Computed values

When monoclinic P15S2 [Pc] is calculated with r²SCAN+rVV10, the interlayer sliding barrier is 0.73 meV Å⁻².

When tetragonal Al2USi(001) surface [P4/mmm] is calculated with the study of adsorption in HSE06+D4 (starting from r²SCAN's structures), the H adsorption energy (HSE06+D4) is -0.14 eV.

We ran r²SCAN on triclinic Hf3Bi2Lu2O12 [P-1] and found that its V/N is 13 Å^3/atom.

We ran r²SCAN on β-MoMgO4(010) surface and found that its surface energy σ is 0.5 J m-2.

We ran r²SCAN on the (2-10) surface of KAg3Ru2(SO4)6 [P-1] and found that its E_vac − E_VBM is 7.0 eV.

When orthorhombic CuN2O6 [Pmn2_1] is calculated with r²SCAN+U, the mass density is 2.65 g/cm^3 and the decomposition energy ΔEd (compound minus competing phases) is -83 meV/atom.

When Mn3AlC [Pm-3m] is calculated with r²SCAN, the theoretical Eg is 0.0 eV.

We ran r²SCAN+U on tetragonal FeNiAs4O8 [P-4b2] and found that its magnetization M is 0.0 μB per atom.

We ran r²SCAN on CaTbScO4 [P212121] and found that its enthalpy of formation is -3.7 eV per atom.

When tetragonal CoSr2Sb2 [I-42d] is calculated with r²SCAN+rVV10, the largest atom-resolved magnetic moment is 2.08 Bohr magnetons and the μ_0M_s is 0.00 T.

We ran r²SCAN on a neutral Pt vacancy defect (VPt) in L12 PbPt3 and found that its change in total cell magnetization due to one vacancy is 0.00 Bohr magnetons.

When rhombohedral BiPb2NaSe2S2 [R-3m] is calculated with r²SCAN+rVV10, the magnetization M is 0.0 μB per atom.

When tetragonal Sn3Ca4Te7 [I4/mmm] is calculated with HSE06 with spin-orbit coupling, the theoretical Eg is 0.6 eV.

We ran r²SCAN on BiRhO3 [Cmcm] and found that its enthalpy of formation is -1.1 eV per atom.

We ran HSEsol on monoclinic Ba24LiSb6I29 [Cm] and found that its V/N is 49 Å^3/atom.

We ran HSE06 on orthorhombic PaNa2I6 [Pnnm] and found that its theoretical Eg is 3.2 eV.